compound & symmetry & theory & result \\
\hline
ZnMg3Ca3 & P21/m, monoclinic & r2SCAN meta-GGA & g(EF) 0.56 per eV per atom \\
YLa2Si2 & P4/mbm, tetragonal & r2SCAN meta-GGA & colour parameter L* 75; CIELAB a* -2; CIE 1976 b* coordinate 7; metric chroma C*ab 8 \\
Li3Ba2CdBi4 & P-4m2 & r2SCAN+rVV10 & barium 5d density of states at the Fermi energy per eV per barium atom 0.038; cadmium 4d density of states at the Fermi energy per eV per cadmium atom 0.00; bismuth 6s density of states at the Fermi energy per eV per bismuth atom 0.013; bismuth 6p density of states at the Fermi energy per eV per bismuth atom 0.16 \\
H3S2 & P1 & r2SCAN+rVV10 & volume 14.8 Å^3/atom \\
Sn2Zn3PtPd & P63/mmc, hexagonal & r2SCAN meta-GGA & avg. Bader vol. (Pd) 20.6 Å^3; avg. Bader vol. (Pt) 21.8 Å^3; avg. Bader vol. (Zn) 13.7 Å^3; avg. Bader vol. (Sn) 21.8 Å^3 \\
Zn3Mg2La & P6/mmm, hexagonal & r2SCAN meta-GGA & volume-normalised absorption cross-section of a small spherical particle in water over 400–700 nm 16 μm²/μm³; volume-normalised absorption cross-section of a small spherical particle in water over 700–1350 nm 4.3 μm²/μm³ \\
La5Ir2Ge & I4/mcm & r2SCAN meta-GGA & formation energy per atom -0.77 eV per atom \\
C13H16N4O2 & P21212, orthorhombic & r2SCAN+rVV10 & nearest-neighbour H–O distance 0.98 Å; nearest-neighbour H–N distance 1.02 Å; nearest-neighbour C–H distance 1.08 Å; nearest-neighbour C–O distance 1.25 Å; nearest-neighbour C–N distance 1.34 Å; nearest-neighbour spacing d(C–C) 1.39 Å \\
C2H10Co2F4N2O6P2 & C2/c, monoclinic & r2SCAN+rVV10 shifted to the HSE06 gap & refractive index nb at 589 nm 1.49; principal refractive index at 589 nm (axis inclined 37° to c) 1.51; index of refraction at 40° to the a-axis for a wavelength of 589 nm 1.53 \\
ZnLa2Ge6 & Cmce, orthorhombic & r2SCAN meta-GGA & nearest-neighbour spacing d(Ge–Ge) 2.47 Å; nearest-neighbour Zn–Ge distance 2.56 Å; nearest-neighbour La–Ge distance 3.17 Å \\
IrRh3La2Si4 & P-4m2, tetragonal & r2SCAN meta-GGA & reflectance at 450 nm 43 %; reflectance at 550 nm 44 %; reflectance at 633 nm 46 %; reflectance at 650 nm 46 % \\
UCaNaBr6 & P-31c, trigonal & r2SCAN+U shifted to the HSE06 gap & direct-transition absorption onset at α = 1 × 10⁴ cm⁻¹ 3.11 eV; theoretical E_onset − Eg 0.01 eV; direct-transition absorption onset at α = 10 × 10⁴ cm⁻¹ 3.50 eV; absorption coefficient at 589 nm from direct transitions 0.00 per μm; limiting efficiency of a 0.5-micrometre-thick solar cell based on the direct absorption spectrum 3.1 % \\